1. amorphous Al₂O₃ surface with an OH density of 7.2 nm⁻², reaction O-H* + SiCl4 → O-SiCl3* + HCl, cell footprint 1.11 nm²: rev-vdW-DF2//r²SCAN+rVV10 (remark: r2SCAN+rVV10 missed its lab check on barriers; a lower path may exist; an adduct forms first, over the path's highest saddle; one patch of a glass that a learned potential made; the slab has a lower form) transition-state energy of an earlier step on adsorption (relative to the separated reactants) -0.34 eV